We ran RPA, on RPBE's structures on an Ag2SnTe3(010) slab (space group Imm2) (remark: relaxed again to a volume 10% larger than its try's) and found that its adsorption energy of OH in the RPA is 1.25 eV.
We ran RPA, on RPBE's structures on a Pd2AuHg(111) slab (space group P4/mmm) (sites: 1) and found that its adsorption energy of OH in the RPA is 0.80 eV.